[PBEsol ΔSCF on r²SCAN+rVV10 geometries] gaseous formic acid (HCOOH), O atom (bonded to C), free gas-phase molecule: oxygen 1s ionisation energy referred to the vacuum level and calibrated against one measured line = 538.96 eV, O 1s CLS relative to O coordinated to 2 H in an isolated H2O molecule = -0.94 eV
[rev-vdW-DF2] acac* + N2H4* → Hacac* + NH2NH* on Ir(211), Hacac: acetylacetone (enol), acac: acetylacetonate: TS N···H distance (bond cleavage) = 1.40 Å, transition-state O–H distance for the bond being formed = 1.13 Å, magnitude of the imaginary vibrational wavenumber at the saddle point, slab kept rigid = 424 1/cm, Q_ads^TS (Bader, net) = -0.07 e, ZPE difference between transition state and initial state = -0.12 eV
[ωB97M-V//r²SCAN+rVV10] a-HfO2 slab with 6.7 surface OH per nm², reaction O-H* + HfCp2Me2 → O-Hf(C5H5)2Me* + CH4 (HfCp2Me2 = bis(cyclopentadienyl)dimethylhafnium) at a full inhibitor layer of acetylacetone (enol) (bound by Hacac + OH* → C5H7O2* + H2O; 3.3 per nm²), less one molecule per cell,, simulation cell cross-section 1.19 nm² (remark: not checked against measurements; one patch of a glass that a learned potential made): reaction energy from the separated reactants to the adsorbed products = 0.06 eV
[r2SCAN meta-GGA] amorphous In-Ga-Zn oxide (In:Ga:Zn = 3:1:1), In atom (with a share of the trapped electrons; neighbours O at 2.16, 2.18, 2.18 and 2.59 Å; nearest metal Zn at 3.03 Å; 2.01 Å from the defect) at an O vacancy (charge 0; the missing O was bonded to 2 In and 1 Zn; nearest metals In at 2.0 Å, Zn at 2.1 Å, In at 2.6 Å, In at 2.7 Å and Ga at 3.4 Å) (remark: not checked against measurements; a learned potential made the glass; it may ionize in a larger cell; with the core hole its sign may differ): In 1s binding energy shift in the initial-state approximation, relative to the In mean in the pristine film = 0.44 eV, In 1s BE shift (initial state only, same atom, defective minus pristine) = 0.43 eV
[r²SCAN+rVV10] a-SiOCN containing 11 at.% H (Si40O40N18C10H14 cell), reaction Si-N + H2O → Si-OH + H-N of one molecule with one Si-N bond, at one 1.75 Å Si–N bond selected for a low-energy product, attacked Si coordinated by 2 O and 2 N, leaving N by 3 Si at 125° and 126° to that bond (remark: the glass is a bond-switching model): ZPE(pre-reaction complex) − ZPE(free molecule) − ZPE(empty glass) = 0.08 eV, ZPE correction to the barrier measured from the separated reactants (free gas and empty glass) = -0.02 eV, ZPE-corrected minus uncorrected reaction energy (both measured from the free gas and the empty glass) = 0.10 eV
[r2SCAN meta-GGA] chlorine-on-oxygen substitutional defect in amorphous indium-gallium-zinc oxide (In:Ga:Zn molar ratio of 4:2:3), O site originally coordinated by two Ga at 1.89 and 1.92 Å and two In at 2.29 and 2.30 Å (remark: a learned potential made the glass; not checked against measurements; one site in one model; in a larger cell the conduction band may take its electrons; includes a lasting rearrangement of the glass): (+/-) defect level below the bottom of the conduction band = -1.35 eV
[rev-vdW-DF2] O2/C49-TiSi2(021) (Si-terminated, a < c < b) (remark: some starts fell apart, so it may be short-lived): nearest surface Si distance from adsorbate O = 1.70 Å, nearest surface Ti distance from adsorbate O = 1.89 Å, r(O–O) within the adsorbate = 1.47 Å
[r²SCAN+rVV10] one tin atom on a free-standing, defect-free hexagonal BN monolayer, at the top of the penetration barrier: distortion energy of the sheet = 14.91 eV
[HSE06 on r²SCAN geometries] F-doped SnO2 (P42/mnm, 1.56% of O sites substituted, 8.6×10²⁰ cm⁻³), neutral dopants in a periodic supercell, undoped r2SCAN lattice parameters, without SOC (remark: not checked against measurements): εF − εc for the undoped host with a jellium background at matched electron concentration = 1.159 eV
[r²SCAN-D4//ωB97X-D3(BJ)] gaseous Ir(N(CH3)2)F5 (remark: spin-contaminated; strong spin-orbit coupling is left out): energy of the quartet relative to the doublet = 19.5 kJ/mol
[rev-vdW-DF2//r²SCAN+rVV10] Si(100)-(2×1), with one Cl on each dimer atom, etch step (*Si)2(*SiCl)Si• + CHF3(g) → (*Si)2(*SiCl)SiF + CHF2(g) (the dangling bond taking F from CHF3), 1.18 nm² cell (remark: r2SCAN+rVV10 missed its lab check on barriers; semilocal DFT tends to lower or remove radicals' barriers): activation energy Ea with respect to the adsorbed reactant state = 0.74 eV, relative TS energy (separated reactants = 0) = 0.57 eV, activation energy of the reverse reaction starting from the adsorbed products = 0.90 eV, overall reaction barrier, taken as the greatest climb from any state to a later one on the energy profile including desorption = 0.74 eV
[HSE06 hybrid DFT] β-silicon nitride, Y_Si, charge +1, spin 1, about Cs symmetry, nucleus: N with 2 Si at 1.78 Å, with the most spin: ¹⁴N isotropic hyperfine coupling constant = 35.7 MHz, nitrogen-14 anisotropic hyperfine parameter (A∥ − a)/2 = -19.0 MHz, ¹⁴N NQCC = -3.41 MHz, η_EFG = 0.16, N↑ − N↓ in the atom's Voronoi cell = 1.476 electrons, atomic s spin population ρs (PAW sphere) = 0.044 electrons
[rev-vdW-DF2] α-cristobalite SiO2(101) slab bearing 4.9 single silanols (≡Si-OH) per square nanometer of surface, band of the Si-O stretch of O bonded to Hf and Si (mixed with the Hf-O stretch of O bonded to Hf and Si; motion of the slab's own bonds; one mode per cell) at the reacting site before the step O-Hf(C5H5)(NMe2)2* → O-HfH(C5H5)(NMe2)* + MeN=CH2 (earlier: HfCp(NMe2)3 binds at O-H and loses NMe2 as HNMe2), supercell cross-section 1.6 nm² (remark: such values missed their lab check in r2SCAN+rVV10): ω_harm = 1022 1/cm
[HSE06 hybrid DFT] hexagonal gallium nitride, Si_N, M_tot = 2 μ_B at q = +1, M_tot = 1 μ_B at q = 0 (remark: one charge is never the lowest (negative U); the same atoms are lower as another defect; from an extrapolated curve; such barriers missed their lab check, and real ones can be far lower): height of the crossing point above the initial-state minimum in the configuration coordinate diagram, electron capture at q = +1 = 0.91 eV, classical hole capture barrier at charge 0 from the configuration coordinate diagram = 0.28 eV
[r²SCAN + Landauer transport] interstitial-site F at the 70° asymmetric boundary joining (10 -6 -4 1) and (8 -6 -2 -9) grain surfaces in Ru (hcp), site no. 42 of 79 in order of increasing energy from a machine-learning potential, 0.99 solutes per nm² (remark: this method missed its lab check on pure metals' clean boundaries; it moved off that site as it relaxed): change in specific resistance relative to the clean grain boundary = 0.156 fΩ m², areal resistance = 0.915 fΩ m², mean electron reflection probability for incidence from the (10 -6 -4 1) grain = 56.5 %, mean electron reflection probability for incidence from the (8 -6 -2 -9) grain = 61.7 %, area-normalized Landauer conductance = 0.6455 ×10¹⁵ S/m²
[ωB97X-D3(BJ)] reactant complex of the gas-phase abstraction Pt(MeCp)(CH3)3 + CH3 → Pt(MeCp)(CH2)(CH3)2 + CH4, doublet state: molar entropy at 298 K and 1 bar referenced to the isolated reactants = -108.4 J/(mol K), Hirshfeld partial charge summed over the first reactant's atoms = -0.01 e, net spin population on the first reactant fragment = 0.03